| compound | space group | method | formation energy [eV per atom] |
|---|---|---|---|
| Sn₂In₂O₅ | P2₁/c | r2SCAN+rVV10 | -1.66 |
| CuPtSe2 | P3m1 | r2SCAN+rVV10 | -0.11 |
| ScAsF₈ | Pmn2₁ | r2SCAN+rVV10 | -3.05 |
| Sn₅CoLi₂ | I4̄2d | DFT (r2SCAN) | 0.01 |